Ba2Ag3In6 (P-62m), (10-10) surface, 22.3 Å film / r2SCAN (remark: doubtful) / near-Fermi-level density of states (DOS, window half-width ≈ 0.2 eV) 0.395 states/eV per atom
Mg2Ge2PSb3 (C2) / PBEsol / incompressibility 48 GPa
Hf2PdNi3Al2 (P3m1) / HSE06 / near-Fermi-level density of states (DOS, window half-width ≈ 0.4 eV) 0.425 states/eV per atom
FeCo3Pd2 (P-3m1) / r2SCAN (remark: without LO-TO splitting) / top zone-centre optical mode 257 cm⁻¹
MgPt2Ga (P63/mmc) / PBEsol (remark: without LO-TO splitting) / top zone-centre optical mode 266 cm⁻¹
Sr4TaTi3O12 (Im-3m), neutral V(O) defect (next to 1 Ta and 1 Ti), 40-atom cell, from the pure elements / PBEsol / energy of formation 6.29 eV
Y3RhNi (P21/m) / r2SCAN / computed band-gap energy 0.00 eV
Hf3Ta4NbC8 (Cm), neutral Nb(Hf) defect (site 2 of 3), 48-atom cell, from the pure elements / MACE-MPA-0 (machine-learned potential) / energy of formation 1.05 eV
FeCo3Ni8 (P-31m) / PBEsol+SOC / magnetic moment 1.04 μB per atom
MgBe2Zn2S5 (11-20) surface (R3m), 3.7 Å film / r2SCAN+D3(BJ) / electron affinity 2.95 eV
Rh3Co2Al5 (P2/m) / LDA / near-Fermi-level density of states (DOS, window half-width ≈ 0.4 eV) 0.399 states/eV per atom
Ca2MnPd3As4 (P-4m2), neutral Pd(As) defect (site 2 of 3), 30-atom cell, from the pure elements / r2SCAN+rVV10 (remark: doubtful: it includes the strain energy of another functional's geometry) / energy of formation 0.40 eV
RhPd14Ag (Amm2), neutral Rh(Pd) defect (site 3 of 7), 48-atom cell, from the pure elements / PET-OMat-S (machine-learned potential) / energy of formation 0.20 eV
Cr2Ti3NbN6 (P3m1) / r2SCAN / a 3.001 angstrom / c-axis length 14.65 angstrom
CaCu2O3 (Pmmn), Nb(Ca) defect, 1 in 8 / r2SCAN / near-Fermi-level density of states (DOS, window half-width ≈ 0.4 eV) 0.335 states/eV per atom
BaMnP2S8 (11-20) surface (P-3), 8.7 Å film / PBEsol+DMFT / maximum dynamically screened moment of a d shell in the paramagnetic state 4.161 Bohr magnetons / max. instantaneous d moment 4.256 Bohr magnetons